Simulation summary

amorphous ternary oxide containing indium and gallium in a mole ratio of 3 to 1, Ga atom (neighbours O at 1.83, 1.84, 1.91 and 1.97 Å; nearest metal Ga at 3.17 Å; 2.04 Å from the defect) at an O vacancy (charge +2; the missing O was bonded to 3 In and 1 Ga; nearest metals Ga at 2.0 Å, In at 2.3 Å, In at 2.7 Å, In at 2.8 Å and In at 3.1 Å) / LAK ΔSCF on r²SCAN geometries (remark: not checked against measurements; a learned potential made the glass; without the cell's charged background, about 0.2 eV higher per unit of positive charge) / Ga 2p core-level shift (CLS) from the mean Ga binding energy in the pristine film: 0.58 eV
HfO2/GaN(0001), Ga atom (bonded to 3 N at 1.87 to 1.88 Å; 0.0 Å from the defect's centre; 1.2 Å into the GaN from the interface at the Ga face (0001) of GaN) at a Ga dangling bond (backed by three N) (charge +1; 1.2 Å into the GaN from the interface at the Ga face (0001) of GaN) in a stack / HSE06 ΔSCF (remark: atoms' shifts narrowly missed their lab check; one small model of the interface) / Ga 2p XPS peak shift towards higher binding energy from the mean peak position inside defect-free GaN: 1.38 eV
amorphous Ga-Zn oxide (Ga:Zn = 5:1), Ga atom (with a share of the trapped electrons; neighbours O at 1.94, 1.96 and 1.99 Å; nearest metal Zn at 2.49 Å; 2.6 Å from the defect) at interstitial H (charge -1; as a hydroxyl; nearest metals Ga at 2.4 Å, Ga at 2.5 Å, Ga at 2.5 Å, Ga at 2.6 Å and Zn at 2.6 Å) / LAK ΔSCF on r²SCAN geometries (remark: not checked against measurements; a learned potential made the glass; metals trap two of the electrons; includes a lasting rearrangement of the glass; without the cell's charged background, about 0.2 eV higher per unit of positive charge) / Ga 2p core-level shift (CLS) from the mean Ga binding energy in the pristine film: -0.30 eV
amorphous InGaZnO_x (In/Ga/Zn molar ratio 2/3/1), Ga atom (with a share of the trapped electrons; neighbours O at 1.84, 1.88 and 1.88 Å; nearest metal In at 2.51 Å; 3.6 Å from the defect) at interstitial H (charge -1; as a hydroxyl; nearest metals Zn at 2.3 Å, Zn at 2.4 Å, In at 2.6 Å, Ga at 2.6 Å and Ga at 2.7 Å) / LAK ΔSCF on r²SCAN geometries (remark: not checked against measurements; a learned potential made the glass; metals trap two of the electrons, and in HSE06 such forms are almost never as stable as charge +1; includes a lasting rearrangement of the glass; without the cell's charged background, about 0.2 eV higher per unit of positive charge) / Ga 2p core-level shift (CLS) from the mean Ga binding energy in the pristine film: -0.81 eV
amorphous InGaZnO_x (In/Ga/Zn molar ratio 3/2/1), Ga atom (neighbours O at 1.81, 1.85 and 1.93 Å; H at 1.66 Å; nearest metal In at 3.16 Å; 1.66 Å from the defect) at an O vacancy holding one H (charge +1; as H on metal; the missing O was bonded to 2 In, 1 Ga and 1 Zn; nearest metals Ga at 1.9 Å, Zn at 2.1 Å, In at 2.3 Å, In at 2.7 Å and In at 3.2 Å) / r²SCAN ΔSCF (remark: not checked against measurements; a learned potential made the glass; without the cell's charged background, about 0.2 eV higher per unit of positive charge) / Ga 2p core-level shift (CLS) from the mean Ga binding energy in the pristine film: 0.21 eV
amorphous In-Ga-Zn oxide (In:Ga:Zn = 3:1:1), Ga atom (neighbours O at 1.86, 1.88, 1.95, 1.97 and 2.12 Å; nearest metal In at 2.97 Å; 2.2 Å from the defect) at an O vacancy (charge +2; the missing O was bonded to 1 In and 2 Ga; nearest metals Ga at 2.1 Å, Ga at 2.2 Å, In at 2.8 Å, In at 3.4 Å and In at 3.5 Å) / LAK ΔSCF on r²SCAN geometries (remark: not checked against measurements; a learned potential made the glass; without the cell's charged background, about 0.2 eV higher per unit of positive charge) / Ga 2p core-level shift (CLS) from the mean Ga binding energy in the pristine film: 0.14 eV
amorphous InGaZnO_x (In/Ga/Zn molar ratio 1/4/1), Ga atom (with a share of the trapped electrons; neighbours O at 1.83, 1.90 and 1.91 Å; nearest metal In at 2.64 Å; 1.48 Å from the defect) at an O vacancy (charge 0; the missing O was bonded to 1 In, 1 Ga and 1 Zn; nearest metals Ga at 1.5 Å, In at 1.8 Å, Zn at 2.5 Å, Ga at 3.3 Å and Ga at 3.5 Å) / r²SCAN ΔSCF (remark: not checked against measurements; a learned potential made the glass) / Ga 2p core-level shift (CLS) from the mean Ga binding energy in the pristine film: -0.74 eV
SiO2/GaN (polar faces), Ga atom (bonded to 1 H at 1.54 Å and 3 N at 1.96 to 2.01 Å; bonded to the added H; 0.6 Å into the GaN from the interface at the Ga face (0001) of GaN) at an O vacancy with added H (charge -1; 0.9 Å into the amorphous SiO2 from the interface at the Ga face (0001) of GaN) in a stack / r²SCAN ΔSCF on HSE06 geometries (remark: atoms' shifts narrowly missed their lab check; one small model of the interface; atoms move off their sites) / Ga 2p XPS peak shift towards higher binding energy from the mean peak position inside defect-free GaN: -0.87 eV
amorphous ternary oxide containing indium and gallium in a mole ratio of 1 to 5, Ga atom (neighbours O at 1.81, 1.83, 1.86 and 1.88 Å; nearest metal Ga at 2.82 Å), quenched structure 7, no defects / r²SCAN ΔSCF (remark: not checked against measurements; a learned potential made the glass) / Ga 2p core-level shift (CLS) from the mean Ga binding energy in the pristine film: 0.13 eV
amorphous ternary oxide containing indium and gallium in a mole ratio of 1 to 1, Ga atom (with a share of the trapped electrons; neighbours O at 1.89, 1.90 and 1.94 Å; nearest metal In at 2.66 Å; 1.97 Å from the defect) at an O vacancy holding one H (charge -1; as H on metal; the missing O was bonded to 1 In and 2 Ga; nearest metals Ga at 2.0 Å, Ga at 2.2 Å, In at 2.3 Å, In at 2.8 Å and In at 3.5 Å) / r²SCAN ΔSCF (remark: not checked against measurements; a learned potential made the glass; metals trap two of the electrons, and in HSE06 such forms are almost never as stable as charge +1; includes a lasting rearrangement of the glass; without the cell's charged background, about 0.2 eV higher per unit of positive charge) / Ga 2p core-level shift (CLS) from the mean Ga binding energy in the pristine film: -0.55 eV
amorphous ternary oxide containing indium and gallium in a mole ratio of 1 to 2, nearest metal to an H on metal at an O vacancy holding one H (charge -1; with two electrons trapped on metals) / HSE06 ΔSCF on r²SCAN geometries (remark: not checked against measurements; a learned potential made the glass; without the cell's charged background, about 0.2 eV higher per unit of positive charge; some sites may ionize in a larger cell; some sites aren't minima in HSE06; some sites include a lasting rearrangement of the glass; most sites are probably less stable than at charge +1) / mean Ga 2p core-level binding-energy shift over 21 Ga sites (relative to the Ga mean in the defect-free film): -0.16 eV / Ga 2p CLS (min. of 21 Ga sites, site BE minus average Ga BE in the defect-free film): -0.56 eV / shift in Ga 2p core-electron binding energy (ΔCEBE) from the Ga average of the film without defects, maximum of 21 gallium sites: 0.34 eV / ΔBE(Ga 2p) vs. the defect-free film's Ga mean, avg. of the 12 sites bonded to 3 O + 1 H: -0.21 eV / ΔBE(Ga 2p) vs. the defect-free film's Ga mean, avg. of the 9 sites bonded to 4 O + 1 H: -0.10 eV
amorphous InGaZnO_x (In/Ga/Zn molar ratio 1/2/1), Ga atom (with a share of the trapped electrons; neighbours O at 1.90, 1.93, 2.12 and 2.31 Å; nearest metal Ga at 2.70 Å; 1.53 Å from the defect) at an O vacancy (charge 0; the missing O was bonded to 1 In and 2 Ga; nearest metals Ga at 1.5 Å, Ga at 1.6 Å, In at 2.3 Å, Zn at 2.9 Å and Zn at 2.9 Å) / HSE06 ΔSCF on r²SCAN geometries (remark: not checked against measurements; a learned potential made the glass) / Ga 2p core-level shift (CLS) from the mean Ga binding energy in the pristine film: -0.34 eV
amorphous InGaZnO_x (In/Ga/Zn molar ratio 5/1/3), Ga atom (neighbours O at 1.88, 1.93, 1.97, 2.00, 2.02 and 2.22 Å; nearest metal Ga at 2.96 Å), quenched structure 6, no defects / r²SCAN ΔSCF (remark: not checked against measurements; a learned potential made the glass) / Ga 2p core-level shift (CLS) from the mean Ga binding energy in the pristine film: -0.18 eV
wurtzite GaN (P6_3mc, #186), defect pair of a N vacancy and the H interstitial, charge +2, atom: Ga with 3 N at 1.88 Å, 2.3 Å from the defect / r²SCAN ΔSCF (remark: such values missed their lab check, which had only other elements; the H fills the vacancy) / Ga 2p core-level shift relative to the perfect crystal: 1.53 eV / Ga 2p initial-state CLS vs. defect-free bulk: 1.62 eV / final-state relaxation contribution to the Ga 2p BE shift from the perfect-lattice value: -0.09 eV
amorphous In-Ga-Zn oxide (In:Ga:Zn = 1:1:4), Ga atom (with a share of the trapped electrons; neighbours O at 1.89, 1.90 and 2.00 Å; nearest metal Ga at 2.65 Å; 1.51 Å from the defect) at an O vacancy (charge 0; the missing O was bonded to 2 Ga and 2 Zn; nearest metals Ga at 1.5 Å, Ga at 1.6 Å, Zn at 2.5 Å, Zn at 2.8 Å and Zn at 3.3 Å) / LAK ΔSCF on r²SCAN geometries (remark: not checked against measurements; a learned potential made the glass; includes a lasting rearrangement of the glass) / Ga 2p core-level shift (CLS) from the mean Ga binding energy in the pristine film: -0.50 eV
amorphous In-Ga-Zn oxide (In:Ga:Zn = 2:1:2), Ga atom (with a share of the trapped electrons; neighbours O at 1.92, 1.94 and 1.97 Å; nearest metal Zn at 2.41 Å; 1.82 Å from the defect) at an O vacancy holding one H (charge -1; as H on metal; the missing O was bonded to 1 In, 1 Ga and 1 Zn; nearest metals Ga at 1.8 Å, Zn at 1.9 Å, Zn at 2.5 Å, In at 2.7 Å and Ga at 3.6 Å) / HSE06 ΔSCF on r²SCAN geometries (remark: not checked against measurements; a learned potential made the glass; it may ionize in a larger cell; metals trap two of the electrons, and in HSE06 such forms are almost never as stable as charge +1; without the cell's charged background, about 0.2 eV higher per unit of positive charge) / Ga 2p core-level shift (CLS) from the mean Ga binding energy in the pristine film: -0.75 eV
amorphous ternary oxide containing gallium and zinc in a mole ratio of 1 to 2, Ga atom (with a share of the trapped electrons; neighbours O at 1.94, 1.94 and 2.02 Å; nearest metal Zn at 2.43 Å; 1.6 Å from the defect) at an O vacancy holding one H (charge -1; as H on metal; the missing O was bonded to 1 Ga and 2 Zn; nearest metals Zn at 1.5 Å, Ga at 1.6 Å, Zn at 1.9 Å, Ga at 3.2 Å and Zn at 3.2 Å) / r²SCAN ΔSCF (remark: not checked against measurements; a learned potential made the glass; metals trap two of the electrons, and in HSE06 such forms are almost never as stable as charge +1; without the cell's charged background, about 0.2 eV higher per unit of positive charge) / Ga 2p core-level shift (CLS) from the mean Ga binding energy in the pristine film: -0.62 eV
amorphous In-Ga oxide (In:Ga = 2:1), Ga atom (neighbours O at 1.83, 1.84 and 1.86 Å; H at 1.61 Å; nearest metal Ga at 3.06 Å; 1.61 Å from the defect) at an O vacancy holding two H (charge +2; as one H on metal and a hydroxyl; the missing O was bonded to 2 In and 2 Ga; nearest metals Ga at 1.8 Å, Ga at 1.9 Å, In at 2.7 Å, In at 3.2 Å and Ga at 3.5 Å) / LAK ΔSCF on r²SCAN geometries (remark: not checked against measurements; a learned potential made the glass; includes a lasting rearrangement of the glass; without the cell's charged background, about 0.2 eV higher per unit of positive charge) / Ga 2p core-level shift (CLS) from the mean Ga binding energy in the pristine film: 0.56 eV
monoclinic Ga2O3, defect pair of substitutional F on the O site and substitutional Ge on the Ga site, charge 0, on the O site with 3 Ga at 1.84 to 1.94 Å and the Ga site with 4 O at 1.84 to 1.87 Å, atom: Ga with 1 F at 1.84 Å and 5 O at 1.87 to 2.21 Å, 1.8 Å from the defect / HSE06 ΔSCF on r²SCAN geometries (remark: such values missed their lab check, which had only other elements) / Ga 2p core-level shift relative to the same site in the perfect crystal: 0.19 eV / Ga 2p core-level shift with respect to the site-averaged pristine bulk value: 0.15 eV
amorphous Ga-Zn oxide (Ga:Zn = 2:1), Ga atom (with a share of the trapped electrons; neighbours O at 1.88 and 2.14 Å; H at 1.61 Å; nearest metal Zn at 2.46 Å; 1.19 Å from the defect) at an O vacancy with one H 2.2 Å away (charge -1; as H on metal; the missing O was bonded to 2 Ga and 1 Zn; the metals nearest to the vacant site are Ga at 1.2 Å, Zn at 1.9 Å, Ga at 2.4 Å, Ga at 2.7 Å and Zn at 3.1 Å) / r²SCAN ΔSCF (remark: not checked against measurements; a learned potential made the glass; metals trap two of the electrons; without the cell's charged background, about 0.2 eV higher per unit of positive charge) / Ga 2p core-level shift (CLS) from the mean Ga binding energy in the pristine film: -0.58 eV
amorphous InGaZnO_x (In/Ga/Zn molar ratio 1/3/6), metal with a share of the trapped electrons at an O vacancy (charge 0) / HSE06 ΔSCF on r²SCAN geometries (remark: not checked against measurements; a learned potential made the glass; some sites may ionize in a larger cell; some sites include a lasting rearrangement of the glass) / mean Ga 2p core-level binding-energy shift over 31 Ga sites (relative to the Ga mean in the defect-free film): -0.36 eV / Ga 2p CLS (min. of 31 Ga sites, site BE minus average Ga BE in the defect-free film): -0.98 eV / shift in Ga 2p core-electron binding energy (ΔCEBE) from the Ga average of the film without defects, maximum of 31 gallium sites: 0.78 eV / dispersion (1 s.d.) of gallium 2p core-level shifts among the 31 such sites occupied by gallium: 0.37 eV / mean Zn 2p core-level binding-energy shift over 24 Zn sites (relative to the Zn mean in the defect-free film): 0.00 eV / Zn 2p CLS (min. of 24 Zn sites, site BE minus average Zn BE in the defect-free film): -0.72 eV
amorphous Ga-Zn oxide (Ga:Zn = 1:1), Ga atom (neighbours O at 1.83, 1.87, 1.88 and 2.03 Å; nearest metal Zn at 2.89 Å; 2.4 Å from the defect) at interstitial H (charge +1; as a hydroxyl; nearest metals Ga at 2.4 Å, Ga at 2.4 Å, Zn at 2.5 Å, Zn at 2.6 Å and Zn at 2.9 Å) / LAK ΔSCF on r²SCAN geometries (remark: not checked against measurements; a learned potential made the glass; without the cell's charged background, about 0.2 eV higher per unit of positive charge) / Ga 2p core-level shift (CLS) from the mean Ga binding energy in the pristine film: 0.63 eV
Al0.25Ga0.75N grown pseudomorphically on GaN(0001), Ga atom (bonded to 3 N at 1.86 to 1.87 Å; 2.4 Å from the defect's centre; 4.3 Å into the GaN from the interface at the N face (000-1) of GaN) at an N vacancy (charge +3; 3.6 Å into the GaN from the interface at the N face (000-1) of GaN) in a stack / HSE06 ΔSCF (remark: atoms' shifts narrowly missed their lab check; one small model of the interface; the alloy is an ordered stand-in) / Ga 2p CLS vs. the same atom with the defect absent: 1.96 eV
amorphous InGaZnO_x (In/Ga/Zn molar ratio 4/1/1), nearest metal to an H on metal at an O vacancy holding one H (charge +1) / HSE06 ΔSCF on r²SCAN geometries (remark: not checked against measurements; a learned potential made the glass; without the cell's charged background, about 0.2 eV higher per unit of positive charge) / mean Ga 2p core-level binding-energy shift over 6 Ga sites (relative to the Ga mean in the defect-free film): 0.16 eV / Ga 2p CLS (min. of 6 Ga sites, site BE minus average Ga BE in the defect-free film): -0.01 eV / shift in Ga 2p core-electron binding energy (ΔCEBE) from the Ga average of the film without defects, maximum of 6 gallium sites: 0.55 eV
HfZrO4 (Pc, #7), defect pair of substitutional C on the O site and substitutional Ga on the Hf site, polar orthorhombic phase, Hf and Zr in alternate (001) planes, charge +1, on the O site with 2 Hf at 2.12 to 2.24 Å and 2 Zr at 2.15 to 2.26 Å, atom: Ga with 4 O at 1.86 to 2.05 Å and 1 C at 1.93 Å, part of the defect / HSE06 ΔSCF on r²SCAN geometries (remark: such values missed their lab check, which had only other elements) / Ga 2p core-level binding energy shift relative to substitutional Ga on the Hf site in charge state -1: -0.46 eV
low-density amorphous InGaZnO4 (5.24 g/cm³), Ga atom (with a share of the trapped electrons; neighbours O at 1.90, 1.91 and 1.96 Å; nearest metal Zn at 2.47 Å; 1.47 Å from the defect) at an O vacancy holding one H (charge -1; as H on metal; the missing O was bonded to 1 In, 1 Ga and 1 Zn; nearest metals Ga at 1.5 Å, Zn at 1.7 Å, In at 2.3 Å, Zn at 3.0 Å and Zn at 3.3 Å) / HSE06 ΔSCF on r²SCAN geometries (remark: not checked against measurements; a learned potential made the glass; it may ionize in a larger cell; metals trap two of the electrons, and in HSE06 such forms are almost never as stable as charge +1; without the cell's charged background, about 0.2 eV higher per unit of positive charge) / Ga 2p core-level shift (CLS) from the mean Ga binding energy in the pristine film: -0.76 eV
a-SiO2 on a-InGaZnO4, Ga atom (bonded to 4 O at 1.84 to 1.97 Å; 2.0 Å from the defect's centre; 2.4 Å into the amorphous InGaZnO4 from the interface) at an O vacancy (charge +2; 2.2 Å into the amorphous InGaZnO4 from the interface) in a stack / HSE06 ΔSCF (remark: atoms' shifts narrowly missed their lab check; one small model of the interface; includes a wider rearrangement of the stack; an unsure alignment; the defect has rebonded away from its first site) / Ga 2p CLS vs. the same atom with the defect absent: 0.33 eV
low quartz (SiO2), defect pair of substitutional Ga on the Si site and the K interstitial, charge 0, atom: Ga with 4 O at 1.77 to 1.85 Å, part of the defect / HSE06 ΔSCF on r²SCAN geometries (remark: such values missed their lab check, which had only other elements) / Ga 2p core-level binding energy shift relative to substitutional Ga on the Si site in charge state -1: 1.26 eV
amorphous Ga-Zn oxide (Ga:Zn = 1:5), Ga atom (neighbours O at 1.82, 1.83, 1.90 and 1.92 Å; nearest metal Zn at 2.81 Å), defect-free, quenched sample 5 / r²SCAN ΔSCF (remark: not checked against measurements; a learned potential made the glass) / Ga 2p core-level shift (CLS) from the mean Ga binding energy in the pristine film: 0.16 eV
zinc-blende GaP (F-43m, #216), substitutional Be on the Ga site, charge -1, atom: Ga with 4 P at 2.35 to 2.37 Å, 3.8 Å from the defect / r²SCAN ΔSCF (remark: such values missed their lab check, which had only other elements; one k-point can split like atoms by about 0.3 eV) / Ga 2p core-level shift relative to the perfect crystal: -0.34 eV / Ga 2p initial-state CLS vs. defect-free bulk: -0.34 eV / final-state relaxation contribution to the Ga 2p BE shift from the perfect-lattice value: 0.00 eV
Ga-terminated GaSb(001) capped with Al2O3, Ga atom (bonded to 3 O at 1.97 to 2.15 Å and 2 Sb at 2.68 to 2.73 Å; 0.5 Å into the GaSb from the interface) in a stack / HSE06 ΔSCF (remark: atoms' shifts narrowly missed their lab check; one small model of the interface) / gallium 2p binding energy minus its average over the interior of the GaSb: 0.81 eV
amorphous InGaZnO_x (In/Ga/Zn molar ratio 1/1/2), Ga atom (neighbours O at 1.89, 1.94, 1.99 and 2.00 Å; H at 1.66 Å; nearest metal Zn at 3.14 Å; 1.66 Å from the defect) at an O vacancy with one H 2.2 Å away (charge -1; as H on metal; the missing O was bonded to 2 Ga and 1 Zn; the metals nearest to the vacant site are Ga at 1.6 Å, Zn at 1.7 Å, Ga at 2.7 Å, Zn at 3.1 Å and Zn at 3.2 Å) / r²SCAN ΔSCF (remark: not checked against measurements; a learned potential made the glass; metals trap two of the electrons, and in HSE06 such forms are almost never as stable as charge +1; includes a lasting rearrangement of the glass; without the cell's charged background, about 0.2 eV higher per unit of positive charge) / Ga 2p core-level shift (CLS) from the mean Ga binding energy in the pristine film: -0.16 eV